clean Ru(0001) surface, reaction Hf(NMe2)4 → Hf(NMe2)3* + NMe2* (Hf(NMe2)4 = tetrakis(dimethylamido)hafnium) at a full inhibitor layer of butanal (bound by butanal → C4H7O* + ½ H2; 3.8 per nm²), surface cell area 1.57 nm², p = 10 Pa / transition-state theory on rev-vdW-DF2//r2SCAN+rVV10 (remark: not checked against measurements; the inhibitors move aside, over an unknown barrier; the product can fall back, so it assumes a further step that takes 1 s; with estimated vibrations) / log10 of the net rate per site in s⁻¹ at 150 °C, for this reaction in the absence of competing ones: -34.0 / log10 of the net rate per site in s⁻¹ at 250 °C, for this reaction in the absence of competing ones: -31.3 / log10 of the net rate per site in s⁻¹ at 350 °C, for this reaction in the absence of competing ones: -29.5
bare NiSi(010), in the setting Pnma, whose b is the shortest axis, reaction HfCl4 → HfCl3* + Cl* at a full inhibitor layer of butanethiol (bound by BuSH → C4H9S* + H*; 4.4 per nm²), less one molecule per cell,, 1.13 nm² cell, gas at 10 Pa / transition-state theory on r2SCAN+rVV10 (remark: not checked against measurements; a higher saddle may lie on the way; other bonds change too; the product can fall back, so it assumes a further step that takes 1 s; the reference layer relaxed to a lower form; the slab has a lower form; with estimated vibrations) / log10 of the net rate per site in s⁻¹ at 150 °C, for this reaction in the absence of competing ones: -6.2 / log10 of the net rate per site in s⁻¹ at 250 °C, for this reaction in the absence of competing ones: -5.9 / log10 of the net rate per site in s⁻¹ at 350 °C, for this reaction in the absence of competing ones: -7.0
amorphous SiO2 with 4.1 OH per nm², reaction O-[C5H15N2Si]* + Ru(EtCp)2 → O-Ru(EtCp)* + [C5H15N2Si]EtCp (Ru(EtCp)2 = bis(ethylcyclopentadienyl)ruthenium) at a full inhibitor layer of tris(dimethylamino)(methyl)silane (bound by SiMe(NMe2)3 + H* → SiC5H15N2* + C2H7N; 1.4 per nm²), 1.45 nm² cell, gas at 10 Pa / transition-state theory on ωB97M-V//r2SCAN+rVV10 (remark: not checked against measurements; from a constrained structure, not a true saddle; one patch of a glass that a learned potential made; the final products' energy is unknown; the slab has a lower form; with estimated vibrations) / log10 of the net rate per site in s⁻¹ at 150 °C, for this reaction in the absence of competing ones: -52.7 / log10 of the net rate per site in s⁻¹ at 250 °C, for this reaction in the absence of competing ones: -43.2 / log10 of the net rate per site in s⁻¹ at 350 °C, for this reaction in the absence of competing ones: -36.8
clean (100)-oriented TiN surface, reaction Ru(dmbd)(CO)3 → Ru(dmbd)(CO)2* + CO* (Ru(dmbd)(CO)3 = tricarbonyl(2,3-dimethylbutadiene)ruthenium) at a full inhibitor layer of acetic acid (bound by AcOH → C2H3O2* + ½ H2; 5.6 per nm²), less one molecule per cell,, surface cell area 1.78 nm², p = 10 Pa / transition-state theory on rev-vdW-DF2//r2SCAN+rVV10 (remark: not checked against measurements; its electronic state is in doubt; no saddle was found; the product can fall back, so it assumes a further step that takes 1 s; the products lie above the transition state; with estimated vibrations) / log10 of the net rate per site in s⁻¹ at 150 °C, for this reaction in the absence of competing ones: -20.2 / log10 of the net rate per site in s⁻¹ at 250 °C, for this reaction in the absence of competing ones: -19.5 / log10 of the net rate per site in s⁻¹ at 350 °C, for this reaction in the absence of competing ones: -18.9
amorphous HfO2 surface bearing 6.7 OH groups per nm², reaction Hf(NMe2)4 → HfC8H24N4(H)* (in which the surface's O-H bond parts, with what it took from the surface in brackets; Hf(NMe2)4 = tetrakis(dimethylamido)hafnium) at a full inhibitor layer of benzenethiol (bound by PhSH + OH* → C6H5S* + H2O; 4.2 per nm²), less one molecule per cell,, surface cell area 1.19 nm², p = 10 Pa / transition-state theory on ωB97M-V//r2SCAN+rVV10 (remark: not checked against measurements; an unconfirmed saddle; one patch of a glass that a learned potential made; the product can fall back, so it assumes a further step that takes 1 s; with estimated vibrations) / log10 of the net rate per site in s⁻¹ at 150 °C, for this reaction in the absence of competing ones: 0.3 / log10 of the net rate per site in s⁻¹ at 250 °C, for this reaction in the absence of competing ones: -3.8 / log10 of the net rate per site in s⁻¹ at 350 °C, for this reaction in the absence of competing ones: -6.5
amorphous Si3N4 surface with 4.3 NH2 nm⁻² and 4.3 NH nm⁻², reaction BuNH2 → C4H11N* (in which the surface's N-Si bond parts; BuNH2 = butylamine), surface cell area 1.16 nm², p = 10 Pa / transition-state theory on ωB97M-V//r2SCAN+rVV10 (remark: r2SCAN+rVV10 missed its lab check on sticking probabilities; its edge-sharing tetrahedra may be unusually reactive; one patch of a glass that a learned potential made; other bonds change too; the product can fall back, so it assumes a further step that takes 1 s; the slab has a lower form) / log10 of the net rate per site in s⁻¹ at 150 °C, for this reaction in the absence of competing ones: -3.5 / log10 of the net rate per site in s⁻¹ at 250 °C, for this reaction in the absence of competing ones: -3.1 / log10 of the net rate per site in s⁻¹ at 350 °C, for this reaction in the absence of competing ones: -4.1 / log10 of the net rate per site in s⁻¹ at 450 °C, for this reaction in the absence of competing ones: -5.5
bare Mo(110), reaction Ru(tmm)(CO)3 → Ru(tmm)(CO)2* + CO* (Ru(tmm)(CO)3 = tricarbonyl(trimethylenemethane)ruthenium) at a full inhibitor layer of trimethoxy(propyl)silane (bound by Si(nPr)(OMe)3 → SiC5H13O2* + CH2O* + ½ H2; 2.0 per nm²), 1.54 nm² cell, gas at 10 Pa / transition-state theory on r2SCAN+rVV10 (remark: not checked against measurements; from a constrained structure, not a true saddle; the inhibitors move aside, over an unknown barrier; the product can fall back, so it assumes a further step that takes 1 s; the top may be a constrained point on the way into the layer; with estimated vibrations) / log10 of the net rate per site in s⁻¹ at 150 °C, for this reaction in the absence of competing ones: -5.2 / log10 of the net rate per site in s⁻¹ at 250 °C, for this reaction in the absence of competing ones: -4.8 / log10 of the net rate per site in s⁻¹ at 350 °C, for this reaction in the absence of competing ones: -5.5
amorphous Al2O3 surface bearing 7.2 OH groups per nm², reaction [C4H4N]* + MoO2Cl2 → Cl* + [C4H4N]MoO2Cl at a full inhibitor layer of pyrrole (bound by pyrrole + OH* → C4H4N* + H2O; 2.7 per nm²), surface cell area 1.11 nm², p = 10 Pa / transition-state theory on optB88-vdW//r2SCAN+rVV10 (remark: not checked against measurements; one patch of a glass that a learned potential made; the slab has a lower form; with estimated vibrations) / log10 of the net rate per site in s⁻¹ at 250 °C, for this reaction in the absence of competing ones: -3.4 / log10 of the net rate per site in s⁻¹ at 400 °C, for this reaction in the absence of competing ones: -2.9 / log10 of the net rate per site in s⁻¹ at 550 °C, for this reaction in the absence of competing ones: -2.6
amorphous InGaZnO4 with 6.9 OH per nm², reaction [C4H9S]* + Ru(tmm)(CO)3 → [C4H9S]Ru(tmm)(CO)2* + CO (Ru(tmm)(CO)3 = tricarbonyl(trimethylenemethane)ruthenium) at a full inhibitor layer of butanethiol (bound by BuSH + OH* → C4H9S* + H2O; 5.2 per nm²), less one molecule per cell,, 1.16 nm² cell, gas at 10 Pa / transition-state theory on r2SCAN+rVV10 (remark: not checked against measurements; an unconfirmed saddle; one patch of a glass that a learned potential made; the separated products may be too high; the slab has a lower form; with estimated vibrations) / log10 of the net rate per site in s⁻¹ at 150 °C, for this reaction in the absence of competing ones: -21.3 / log10 of the net rate per site in s⁻¹ at 250 °C, for this reaction in the absence of competing ones: -17.4 / log10 of the net rate per site in s⁻¹ at 350 °C, for this reaction in the absence of competing ones: -14.7
bare W(110), reaction Et2S → C2H5S* + C2H5* (Et2S = diethyl sulfide), 1.13 nm² cell, gas at 10 Pa / transition-state theory on optB88-vdW//r2SCAN+rVV10 (remark: r2SCAN+rVV10 missed its lab check on sticking probabilities; with estimated vibrations) / log10 of the net rate per site in s⁻¹ at 150 °C, for this reaction in the absence of competing ones: 3.3 / log10 of the net rate per site in s⁻¹ at 250 °C, for this reaction in the absence of competing ones: 4.3 / log10 of the net rate per site in s⁻¹ at 350 °C, for this reaction in the absence of competing ones: 4.3 / log10 of the net rate per site in s⁻¹ at 450 °C, for this reaction in the absence of competing ones: 4.3
native oxide of Co metal (wurtzite CoO(0001) model, 5.7 bridging OH groups per nm²), reaction [C6H5N]H* + Hf(NMe2)4 → [C6H5N]Hf(NMe2)3* + HNMe2 (Hf(NMe2)4 = tetrakis(dimethylamido)hafnium) at a full inhibitor layer of aniline (bound by aniline + OH* → C6H6N* + H2O; 3.6 per nm²), surface cell area 1.40 nm², p = 10 Pa / transition-state theory on HSE06-D3(BJ)//r2SCAN+rVV10 (remark: not checked against measurements; with estimated vibrations) / log10 of the net rate per site in s⁻¹ at 150 °C, for this reaction in the absence of competing ones: -32.8 / log10 of the net rate per site in s⁻¹ at 250 °C, for this reaction in the absence of competing ones: -28.0 / log10 of the net rate per site in s⁻¹ at 350 °C, for this reaction in the absence of competing ones: -24.7
monoclinic ZrO2(-111), hydroxylated (4.5 bridging OH per nm²), reaction O-H* + Zr(NMe2)4 → O-Zr(NMe2)3* + HNMe2 (Zr(NMe2)4 = tetrakis(dimethylamido)zirconium) at a full inhibitor layer of bis(dimethylamino)dimethylsilane (bound by SiMe2(NMe2)2 + H* → SiC4H12N* + C2H7N; 2.3 per nm²), less one molecule per cell,, surface cell area 1.33 nm², p = 10 Pa / transition-state theory on HSE06-D3(BJ)//r2SCAN+rVV10 (remark: not checked against measurements; with estimated vibrations) / log10 of the net rate per site in s⁻¹ at 150 °C, for this reaction in the absence of competing ones: 4.2 / log10 of the net rate per site in s⁻¹ at 250 °C, for this reaction in the absence of competing ones: 4.1 / log10 of the net rate per site in s⁻¹ at 350 °C, for this reaction in the absence of competing ones: 4.1
bare TiSi2(001) in the C54 phase, reaction Hf(NMe2)4 → Hf(NMe2)3* + NMe2* (Hf(NMe2)4 = tetrakis(dimethylamido)hafnium) at a full inhibitor layer of trimethoxy(propyl)silane (bound by Si(nPr)(OMe)3 → SiC5H13O2* + CH3O*; 1.3 per nm²), surface cell area 1.57 nm², p = 10 Pa / transition-state theory on optB88-vdW//r2SCAN+rVV10 (remark: not checked against measurements; from a constrained structure, not a true saddle; the slab has a lower form; with estimated vibrations) / log10 of the net rate per site in s⁻¹ at 150 °C, for this reaction in the absence of competing ones: -19.9 / log10 of the net rate per site in s⁻¹ at 250 °C, for this reaction in the absence of competing ones: -17.5 / log10 of the net rate per site in s⁻¹ at 350 °C, for this reaction in the absence of competing ones: -16.0